Simulation summary

When V5Ru4Rh [P4/mmm] is calculated with DFT-r2SCAN, the resistivity times mean free path along worst axis is 12.0 ×10⁻¹⁶ Ω m² and the spin polarisation of current is 26 %.